Computed values

non-SCC DFTB (tight binding) predicts that alpha-cristobalite silica [P41212, No. 92] (-1.5% uniaxial strain parallel to [001]) has a lowest zone-center optical phonon frequency (negative if imaginary) of 45.29 cm⁻¹. PBEsol+D3 gives Si2GeO6 [C222, No. 21] (remark: doubtful) a hole effective mass m_h* harmonically averaged over directions of 2.586 m_e. PET-OMat-S (machine-learned potential) predicts that MoNb [R-3m, No. 166] (remark: without LO-TO splitting) has a highest-frequency Γ mode without LO–TO splitting of 206 cm⁻¹. PW91 gives Cu3TaAs2I2 [Cmm2] (+1.5% biaxial strain in the (010) plane, other dimensions held) an electron effective mass of 1.32 m_e. DFT (PBE) gives a sheet of SnMoSe4 (+1.6% uniaxial strain in its plane, at right angles to a shortest lattice vector) a N(E) within ~0.2 eV of E_F of 0.337 states/eV per atom and a uniaxial stress as force per unit width (positive for tension) of 0.798 N/m. DFT (PBEsol) predicts that Al8CuRuIr2 [Cmmm, No. 65] has a formation energy from the elements of -0.43 eV per atom. GFN1-xTB (tight binding) gives Ag7Li [Fm-3m, No. 225] a VRH shear modulus G of 21.86 GPa, a polycrystalline Young's modulus (Hill) of 60.88 GPa, a c11 of 112.8 GPa, a c12 of 85.18 GPa and a c44 of 29.73 GPa. PET-OMat-S (machine-learned potential) predicts that Ni12PtCoMn2 [I4/mmm, No. 139] has a formation energy from the elements of -0.07 eV per atom.